Computed values

RPBE//r2SCAN+rVV10 gives the reaction O-Fe(C5H5)* + H2S → O-Fe(SH)* + CpH (co-reactant's ligand exchange; following O-H* + FeCp2 → O-Fe(C5H5)* + CpH; the grafted Fe is bonded to one O and one OH of the surface) on low-cristobalite SiO2(101) with 4.9 single silanol groups per square nanometre (A = 1.63 nm² per surface cell) (remark: not checked against measurements) an E_ads before reaction (negative = bound) of 0.01 eV, an energy of the separated products relative to the separated reactants of -0.13 eV, an energy change from the separated reactants to the separated products, at the energetically preferred site found of -0.24 eV, an energy of the adsorbed products relative to the separated reactants, before desorption of -0.28 eV and a desorption energy of the gas-phase product of 0.16 eV. rev-vdW-DF2//r2SCAN+rVV10 gives the etch step (*Si)(*SiH)Si(OH)2 + H2O(g) → (*SiH)Si(OH)3 + *SiH (H2O breaking the Si-Si back bond; once the site has reacted with 1 H2O) on H-terminated Si(110) (one H per surface Si atom) (simulation cell of 1.25 nm²) (remark: not checked against measurements) an adsorption energy E_ads before reaction (negative = exothermic) of -0.48 eV and a reaction energy from separated reactants to product of -1.44 eV. RPBE//r2SCAN+rVV10 gives the reaction SiH3CH3(g) + H* → SiH2CH3* + H2(g) (exchange with a surface group; the two bonds swap partners) at a surface Ge atom on Ge(001)-2x1:H (A = 2.56 nm² per surface cell) (remark: not checked against measurements) an E_ads before reaction (negative = bound) of 0.20 eV, an energy of the separated products relative to the separated reactants of -0.04 eV, an energy of the adsorbed products relative to the separated reactants, before desorption of -0.05 eV and a desorption energy of the gas-phase product of 0.01 eV.